- NPSc2 (P4/mmm): r2SCAN meta-GGA electronic DOS in a window of about ±0.4 eV centered on the Fermi energy 0.071 states/eV per atom, highest zone-center phonon frequency of the computed cell 459.8 cm^-1